Computed values

1. ScIn5N6 (space group P-4m2): PET-OMat-S (machine-learned potential) lowest zone-centre optic mode frequency (negative when imaginary) 63.97 1/cm
2. barium monosilicide (space group Pnma): BLYP DOS near E_F (about ±0.4 eV) 0.430 states/eV per atom
3. chalcopyrite cadmium tin diarsenide (space group I-42d): HISS average volume per atom 27.8 A^3/atom
4. TaVN2 (space group Pmm2): MACE-MPA-0 (machine-learned potential) E_f -0.96 eV per atom
5. ordered In0.2Al0.8Sb0.8As0.2 (space group R3m): GGA-PBEsol E_f -0.13 eV per atom
6. Hf2GeTiO8 (space group Cmm2): r²SCAN lowest zone-centre optic mode frequency (negative when imaginary) 85.21 1/cm, one-third of the trace of the high-frequency dielectric tensor 4.908, mean long-wavelength refractive index 2.215
7. ordered Cs0.5Rb0.5CdP (space group P4mm), +1.6% biaxial strain in the (001) plane, other dimensions held: GGA-PBEsol total energy per atom referenced to zero strain 3.255 meV per atom, average of the two in-plane principal stresses (tension taken as positive) 1.131 GPa
8. LaPd2Ga (space group R-3m): PET-OMat-S (machine-learned potential) average volume per atom 21.0 A^3/atom
9. Cd3Al3SbAs2Se3 (space group Cm): HSE calculated energy band gap 1.78 eV
10. BaYAuTe3 (space group P21/m): GGA-PBEsol K_0 37 GPa
11. VSb4 (space group C2/c): r²SCAN (remark: doubtful: it relaxed to a cell whose proportions differ from the given one's by over 8%) net magnetization 0.58 Bohr magnetons per atom
12. Al5Zn (space group P-6m2): mBEEF calculated energy band gap 0.00 eV
13. CuAg3Si2Se6 (space group P1), at 1 GPa: DD-r2SCANH calculated energy band gap 1.76 eV
14. AsSCl (space group P21/m): r2SCAN+D3(BJ) average volume per atom 23.4 A^3/atom
15. B3As2Sb (space group I-4m2), at 5 GPa: GLLB-SC calculated energy band gap 1.18 eV
16. trimolybdenum phosphide (space group Pm-3n): HSE K_0 282 GPa